Computed values

With r2SCAN0, we obtain for PbGeSn$_{2}$S$_{3}$Se (space group Pm, monoclinic) (remark: doubtful: it includes the strain energy of another functional's geometry) an E$_{mix}$ (ref. Pb$_{2}$Sn$_{2}$S$_{3}$Se and Ge$_{2}$Sn$_{2}$S$_{3}$Se, both Pm) of -11.46 meV per atom.